Computed values

Q: What does RPBE give for a sheet of ZrSe2?
A: The E_vac − E_CBM is 5.02 eV.

Q: What does PET-OMat-S (machine-learned potential) give for Co5Cu3 in P-6m2?
A: The G_Hill is 72.75 GPa, the Young's modulus (Voigt–Reuss–Hill average) is 190.6 GPa, the C11 is 281.8 GPa, the C12 is 134.1 GPa, the C13 is 91.22 GPa and the C33 is 306.5 GPa.

Task: estimate the HSE06 result for cubic yttrium trifluoride in Pm-3m (optimized from Pm-3m input geometry).
Answer: calculated lowest direct band-gap energy E_dir 9.704 eV

Task: estimate the rSCAN result for B2 HfPt in Pm-3m (remark: without LO-TO splitting).
Answer: highest optical phonon frequency at Γ 101 1/cm

Task: estimate the MACE-MPA-0 (machine-learned potential) result for K3SbTe4 in I-43m (remark: without LO-TO splitting).
Answer: highest optical phonon frequency at Γ 180 1/cm

Task: estimate the PBEsol result for trigonal GaYN2 in P3m1 (remark: doubtful).
Answer: static εr 14.3

Q: What does PBEsol give for orthorhombic magnesium selenate in Cmcm (constrained to the MnSeO4 lattice)?
A: The bulk modulus K is 44 GPa.

Task: estimate the PBE+D3(BJ) result for trigonal lanthanum lutetium oxide in P3m1.
Answer: volume per atom 14.6 Å³ per atom

Q: What does r2SCAN give for cubic palladium diselenide in Pa-3?
A: The D(E) averaged from about 0.4 eV below to about 0.4 eV above EF is 0.535 states/eV per atom.

Q: What does WC give for cubic WRu2 in Fd-3m?
A: The D(E) averaged from about 0.2 eV below to about 0.2 eV above EF is 1.313 states/eV per atom.

Task: estimate the rev-vdW-DF2 result for orthorhombic WPtSe4 in Pmn21.
Answer: density 9.023 g cm⁻³, mean nearest-neighbor separation 2.514 Å, lattice parameter a 3.472 Å, lattice parameter b 6.055 Å, c lattice constant 12.16 Å and Pt-site bond length averaged over the 6 nearest neighbours 2.599 Å

Q: What does PBE give for MgCuW2O8 in P2?
A: The volume per atom is 11.3 Å³ per atom.

Q: What does MACE-MPA-0 (machine-learned potential) give for tetragonal zinc(II) oxide in P42/mnm?
A: The energy relative to wurtzite is 29.44 meV per atom.

Task: estimate the SevenNet-0 (machine-learned potential) result for rhombohedral trinickel tellurate in R3 (+2% (0001) biaxial strain).
Answer: ΔE vs. the undeformed cell 6.543 meV per atom and ⟨σ∥⟩ (tension positive) 4.837 GPa

Q: What does r2SCAN give for monoclinic ordered Ga0.4Al0.6As in C2?
A: The volume per atom is 22.8 Å³ per atom.

Task: estimate the HSE06 result for wurtzite InN in P63mc (+3% uniaxial strain along [0001]).
Answer: calculated lowest direct band-gap energy E_dir 0.224 eV
As measured, unstrained InN (P63mc) has a band gap of 0.7 eV (300 K, direct).